An O atom (neighbours Ga at 1.84 Å (which has 4 O), Ga at 1.87 Å (4 O), Ga at 1.94 Å (4 O)) in Ga₂O₃ (amorphous) (defect-free, quenched sample 7, 1 eV broadening, energy scale calibrated to ZnO's measured peak) was studied in r2SCAN with a full core hole (remark: not checked against measurements; a learned potential made the glass), where its cross section at the 1st of 2 maxima in the O K-edge NEXAFS spectrum equals 1.50 Mb and its maximum cross-section σ_max of O K-edge absorption peak 2 of 2 equals 0.43 Mb. Within TASK, C on O's site with added H near the interface of amorphous SiO2 on β-Ga2O3(-201) (3.2 Å into the β-Ga2O3 from interface 1) (remark: one site in one model; a metastable level in HSE06; the passivant doesn't stay bonded at the defect; includes a wider rearrangement of the stack; an unsure charge correction; its depth differs with its charge; the same calculation in HSE06 missed its lab check) is found to have an E(+7/+5) − EV(β-Ga₂O₃) of 2.79 eV and an E(+5/+4) − EV(β-Ga₂O₃) of 3.63 eV. O trapped at a vacancy of N in WN in Pm-3m (O next to 4 W, including the vacancy's formation, O taken from H2O with release of H2, removed N referred to the pure element) was studied in PBEsol on rescaled r2SCAN geometries (remark: not checked against measurements), where its solution energy E_sol excluding zero-point energy equals 0.62 eV and its solution energy with zero-point vibrational energy (ZPVE) evaluated at the r2SCAN level equals 0.41 eV. Within transition-state theory on rev-vdW-DF2//r2SCAN+rVV10, the reaction N-H* + Si2Cl6 → N-Si(SiCl3)Cl2* + HCl (first ligand exchange; SiCl3 = trichlorosilyl) on NH₂/H-terminated Si(100)-(2×1) (one of each per dimer, all NH₂ on the same side of the dimer row) (1.18 nm² cell) (remark: r2SCAN+rVV10 missed its lab check on barriers) is found to have a log_10 r for barrier crossing from the gas phase (r in s⁻¹ per unoccupied site, p = 1 Torr, T = 100 °C) of 2.8, a log_10 r for barrier crossing from the gas phase (r in s⁻¹ per unoccupied site, p = 1 Torr, T = 200 °C) of 2.0, a log_10 r for barrier crossing from the gas phase (r in s⁻¹ per unoccupied site, p = 1 Torr, T = 300 °C) of 1.5 and a log_10 r for barrier crossing from the gas phase (r in s⁻¹ per unoccupied site, p = 1 Torr, T = 400 °C) of 1.1. Ni(Me-amd)2 adsorbed on Ni/Si-terminated NiSi(111) precovered with 1.3 Me-amd per nm² (1.54 nm² cell, Me-amd: N,N'-dimethylacetamidinate) was studied in optB88-vdW//rev-vdW-DF2 (remark: the same calculation in rev-vdW-DF2 missed its lab check on clean surfaces), where its surface binding energy of the adsorbate, Eb (negative if bound) equals -4.42 eV and its ΔE_ads relative to the clean surface (positive = weaker adsorption) equals 0.54 eV. nitrogen on the oxygen site with added hydrogen near the interface of a-Al₂O₃ on a-InGaZnO₄ (6.6 Å into the amorphous InGaZnO4 from interface 2) was studied in HSE06 (remark: one site in one model; the passivant doesn't stay bonded at the defect), where its net magnetic moment (spin only) in charge state +3 equals 1 μB and its maximum on-site spin moment from Hirshfeld partitioning, on N, charge state +3 equals 0.57 μB. Within r2SCAN+rVV10, the band of the Ga-O stretch of O bonded to Ga and Mo (mixed with the Mo-O stretch of O bonded to Ga and Mo; one mode per cell) at the reacting site before the step O-MoO2Cl* + H2O → O-MoO2(OH)* + HCl (earlier: MoO2Cl2 binds at O-H and loses Cl as HCl) on amorphous InGaZnO₄ surface model (OH coverage = 6.9 nm⁻²) (1.2 nm² cell) (remark: not checked against measurements; one small patch, and a learned potential made the glass; less sure, as it couples to atoms that were held) is found to have an infrared intensity per cell for polarization perpendicular to the surface of 5.5 km/mol. the reactant complex of the gas-phase abstraction Ti(CH3)2Cp2 + O → Ti(CH2)(CH3)Cp2 + OH (triplet) was studied in PW6B95-D3(BJ)//ωB97X-D3(BJ) (remark: not checked against measurements), where its 298 K enthalpy referenced to the isolated reactants equals -11.5 kJ/mol. Within r2SCAN, an H atom (neighbours Ga at 1.64 Å (which has 4 O), In at 2.34 Å (2 O); nearest O at 2.60 and 2.64 Å) at an O vacancy with one H 3.7 Å away (charge -1; as H on metal; the missing O was bonded to 1 In, 1 Ga and 1 Zn; the metals nearest to the vacant site are In at 2.2 Å, In at 2.6 Å, Ga at 3.3 Å, Zn at 3.6 Å and Ga at 3.8 Å) in amorphous 2:1:1 indium-gallium-zinc oxide (remark: such values missed their lab check, which had only other elements; a learned potential made the glass; it may ionize in a larger cell; metals trap two of the electrons, and in HSE06 such forms are almost never as stable as charge +1; includes a lasting rearrangement of the glass) is found to have an electric quadrupole coupling constant C_Q of the ²H nucleus of 0.059 MHz and an asymmetry parameter η of the electric field gradient tensor of 0.12. Within r2SCAN with half a core hole, an O atom (neighbours Ga at 1.90 Å (which has 5 O), Zn at 2.05 Å (4 O), Zn at 2.06 Å (4 O), In at 2.16 Å (7 O)) in amorphous 4:1:1 indium-gallium-zinc oxide (defect-free, quenched sample 6, 1 eV broadening, energy scale calibrated to ZnO's measured peak) (remark: such values missed their lab check; a learned potential made the glass) is found to have an O K-edge XANES peak energy (peak 5 of 5) of 544.4 eV. Within r2SCAN, substitutional B on the Ga site next to substitutional Li on the Ga site in wurtzite gallium(III) nitride (charge -2, C1 symmetry, local vibrational mode: the 4th highest of 8 found about its light atoms, mostly of atoms other than the defect's B, in a phonon gap) (remark: further local modes may be missing) is found to have a fraction of the mode's kinetic energy on one N atom 1.69 Å from the defect B atom of 0.24, a fraction of the mode's kinetic energy on one N atom 1.70 Å from the defect B atom of 0.15, a mode KE fraction on one nearby Li of 0.11, a mode KE fraction on one nearby N of 0.10, a fraction of the mode's kinetic energy on one N atom 1.55 Å from the defect B atom of 0.08 and a mode kinetic energy fraction on the defect B of 0.08. Substitutional Si on the Hf site next to an O interstitial in ordered Hf₀.₅Zr₀.₅O₂ in Pc, No. 7 (polar orthorhombic phase, Hf and Zr in alternate (001) planes, charge -1, spin 1/2, about C1 symmetry, nucleus: O with 1 Si at 1.75 Å, 1 O at 1.98 Å and 2 Zr at 2.14 to 2.29 Å, part of the defect and with the most spin) was studied in HSE06 (remark: this charge is never the stable one; the sign means little, as η is near 1), where its ¹⁷O NQCC equals -5.68 MHz and its ηQ equals 0.90. Li_Ni substitutional defect in amorphous Ni₅₀Zr₅₀ (mean over sites) was studied in PBEsol on r2SCAN geometries (remark: not checked against measurements; a learned potential made the glass; only 2 sites gave a value), where its substitution energy relative to bulk Li and bulk Ni equals 1.78 eV. a vacant Si site near the interface of SiO₂ on 4H-SiC(1-100) (1.9 Å into the 4H-SiC from interface 1, at a site bonded to 4 C) was studied in HSE06 (remark: one site in one model; the defect moves or rebonds away from this site; its rebonding leaves an atom further out short of a bond; a broken-symmetry spin state; this method missed its lab check), where its Hubbard U of the defect level, U_eff, with q = +1 as the middle charge state equals 0.74 eV and its Hubbard U of the defect level, U_eff, with q = 0 as the middle charge state equals 0.82 eV. Within rev-vdW-DF2, gaseous Fe(C16H28P)2 (C16H28P has SMILES CCCc1[p-]c(CCC)c(CCC)c1CCC) (from the crystal with space group P21/c, 4 formula units per primitive cell, an ordered model of a disordered crystal) is found to have a net dipole moment of 0.17 D, a ⟨Fe–P⟩ of 2.293 angstrom and a ⟨Fe–C⟩ of 2.068 angstrom. Within TASK on r2SCAN+rVV10 geometries, a short-circuited Mo(110)/HfO₂(001)/Mo(110) capacitor with a polar Pca2_1 film (8 cation planes thick, bcc Mo strained to fit the film, abrupt single-domain model, polarization counted from cubic fluorite, with 1 O removed for each outermost cation at its top interface, polarized away from the top interface) (remark: not checked against measurements) is found to have a top-interface n-type SBH change from its stoichiometric value of -0.31 eV. An O atom (bonded to 4 In; 3.44 Å from the defect) at an O vacancy (charge 0; the missing O was bonded to 3 In and 1 Ga; nearest metals In at 1.8 Å, In at 2.0 Å, Ga at 2.1 Å, In at 2.7 Å and Ga at 3.7 Å) in amorphous In-Ga oxide (In:Ga = 3:1) was studied in r2SCAN (remark: such values missed their lab check; a learned potential made the glass; it may ionize in a larger cell), where its nuclear quadrupole coupling constant C_Q of ¹⁷O equals -3.35 MHz and its asymmetry parameter η of the electric field gradient tensor equals 0.56. Substitutional Ni on the Cd site in ordered Mg₀.₇₅Cd₀.₂₅Te in P-43m, No. 215 (an ordered alloy) was studied in HSE06 (remark: spin-orbit coupling matters here, and is left out; less sure for a partly filled d or f shell; the host's gap may be too narrow; this method missed its lab check), where its (1-/0) acceptor level above the valence band equals 1.66 eV and its (1-/0) acceptor level below the conduction band equals 1.10 eV. Substitutional As on the Si site next to substitutional Sn on the Si site in α-quartz silicon dioxide (charge 0, spin 1/2, about C1 symmetry, nucleus: Sn with 4 O at 1.90 to 1.93 Å, part of the defect, 3.25 Å from the atom with the most spin) was studied in HSE06 (remark: this charge is never the stable one; the isotropic part lacks core polarization), where its principal ¹¹⁹Sn hyperfine coupling constant of smallest magnitude equals -28.5 MHz, its ¹¹⁹Sn HFC tensor principal value (second largest in magnitude) equals -30.0 MHz and its principal ¹¹⁹Sn hyperfine coupling constant of largest magnitude equals -32.8 MHz. Within HSE06 ΔSCF on r2SCAN+rVV10 geometries, a C atom (in CH3; bonded to 3 H, and to Si of the surface) of reacted SiHMe3 (split into C2H7Si (on N and Si) and CH3 (on Si)) on β-Si₃N₄ (0001) surface without adsorbates (coverage 0.67 per nm²) (remark: its lab check passed, but had no case like this; the surface is metastable, as it has a lower form; other products may be lower) is found to have a C 1s BE (vs. E_vac of the adsorbate-free surface, one-point calibration to experiment) of 289.25 eV. antiparallel (AP) GaSe-type AlSe on ZrS₂, stacked AbC AccA from bottom to top (sites lettered from the bottom, anions in capitals, strained to a common lattice) was studied in optB86b-vdW (remark: not checked against measurements; sensitive to the choice of valence shells), where its vertical distance between the nearest atomic planes of adjacent layers equals 3.090 angstrom. Interstitial Ga (Gaᵢ) diffusion in tantalum mononitride (TaN) in P-62m, No. 189 was studied in r2SCAN, where its Bader charge of Ga in the lowest-energy configuration equals -0.48 e, its magnetic moment of Ga in the lowest-energy state equals 0 μB, its defect relaxation volume in the ground state equals 19.0 Å³, its minimum Ga-N distance in the ground state equals 1.99 angstrom and its minimum Ga-Ta distance in the ground state equals 2.33 angstrom. Within HSE06, N on O's site next to P on Si's site in ZrSiO4 in I41/amd (charge -1, spin 1/2, about C1 symmetry, nucleus: O with 1 Si at 1.61 Å and 2 Zr at 2.19 to 2.20 Å, 2.2 Å from the atom with the most spin) (remark: this charge is never the stable one; the sign means little, as η is near 1) is found to have a ¹⁷O NQCC of -2.74 MHz and a ηQ of 0.96. B3-type AlN with cation-site occupancies of 4.17% Sr and 4.17% Ti (stress-free, one quasi-random Al44Sr2Ti2N48 cell) was studied in r2SCAN+rVV10 (remark: not checked against measurements), where its energy above the wurtzite phase equals 71.1 meV per formula unit. Within r2SCAN, an O atom (neighbours Zn at 1.85 Å (which has 3 O), Zn at 1.89 Å (4 O), Zn at 1.89 Å (4 O); 3.74 Å from the defect) at an O vacancy (charge 0; the missing O was bonded to 1 In and 3 Zn; nearest metals Zn at 1.8 Å, Zn at 1.9 Å, In at 2.2 Å, Zn at 2.8 Å and Zn at 3.4 Å) in amorphous In-Zn oxide (In:Zn = 1:3) (remark: not checked against measurements; a learned potential made the glass; with the core hole its sign may differ) is found to have an initial-state O 1s core-level binding energy shift relative to the O average in the defect-free film of -0.12 eV and an initial-state oxygen 1s core-electron binding energy minus that of the same atom without the defect of -0.40 eV. An O atom (neighbours In at 2.06 Å (which has 5 O), In at 2.15 Å (6 O), In at 2.20 Å (6 O), In at 2.36 Å (6 O)) in amorphous In-Ga oxide (In:Ga = 2:1) (defect-free, quenched sample 3) was studied in HSE06 ΔSCF on r2SCAN geometries (remark: not checked against measurements; a learned potential made the glass), where its XPS chemical shift ΔEb of the O 1s level relative to its mean in the defect-free film equals 0.31 eV. Substitutional Zn on the Al site next to substitutional Zn on the Al site in corundum (aluminium oxide) (charge 0, spin 1, about Ci symmetry, nucleus: O with 3 Al at 1.83 to 1.97 Å and 1 Zn at 2.10 Å, 2.61 Å from the atom with the most spin, mean of 2 alike) was studied in DD-PBE0 on HSE06 geometries (remark: HSE06, which gave the structure, may spread the hole too far), where its isotropic part of the ¹⁷O hyperfine tensor equals -0.58 MHz, its anisotropic ¹⁷O hyperfine coupling constant b (A∥ = a + 2b) equals -2.03 MHz, its ¹⁷O NQCC equals 2.00 MHz and its Voronoi atomic spin population ρ equals 0.019 electrons. Within binary-encounter-Bethe (BEB) theory on G0W0 levels//ωB97X-D3(BJ), gaseous GaMe(nBu) (name: butyl(methyl)gallium) (remark: this method missed its lab check) is found to have a maximum of the total ionization cross section σ_ion(E) for electron collisions of 18.9 Å². gaseous Fe(C6H6)(C4H6) (name: (benzene)(butadiene)iron) was studied in binary-encounter-Bethe (BEB) theory on Hartree-Fock orbitals with an ωB97M-V threshold (remark: not checked against measurements; its ionization threshold is unsure), where its rate coefficient for ionization by electron impact (Maxwell–Boltzmann distribution, k_BT_e = 2 eV) equals 2.6e-15 m³/s, its rate coefficient for ionization by electron impact (Maxwell–Boltzmann distribution, k_BT_e = 3 eV) equals 1.2e-14 m³/s, its rate coefficient for ionization by electron impact (Maxwell–Boltzmann distribution, k_BT_e = 5 eV) equals 5e-14 m³/s and its rate coefficient for ionization by electron impact (Maxwell–Boltzmann distribution, k_BT_e = 10 eV) equals 2.1e-13 m³/s. Within rev-vdW-DF2, an ordered monolayer of the thiol C7H8S (R-SH → RS* + ½ H2, R = benzyl) on pristine Ta(110) (4.35 molecules per nm², 2 per cell) (remark: a packing with broken molecules is lower, so the layer may not last) is found to have an average number of bonds to the surface of 3.5 per molecule and an average adsorbate–substrate bond length d(S–Ta) of 2.58 angstrom. A Zn atom (bonded to 4 O; 3.72 Å from the defect) (the lower in coupling of 2 such) at interstitial H (charge -1; as a hydroxyl; nearest metals Ga at 2.3 Å, Ga at 2.5 Å, Ga at 2.5 Å, Zn at 3.0 Å and Zn at 3.5 Å) in amorphous Ga-Zn-O with Ga:Zn = 1:2 was studied in LAK on r2SCAN geometries (remark: such values missed their lab check; a learned potential made the glass; metals trap two of the electrons, and in HSE06 such forms are almost never as stable as charge +1), where its QCC C_Q for Zn-67 equals -10.7 MHz. Substitutional In on the Zn site next to a vacant Zn site in B4 zinc(II) oxide (net spin 1 μB at charge 0 and 0 μB at charge -1) was studied in r2SCAN (remark: such energies were too low in their lab check), where its Eem for electron capture at q = 0 (vertical, if radiative) equals 0.70 eV, its vertical photoionisation energy for electron release from charge state -1 equals 1.25 eV and its optical ionization energy (vertical) for hole detrapping from charge 0 equals 0.56 eV.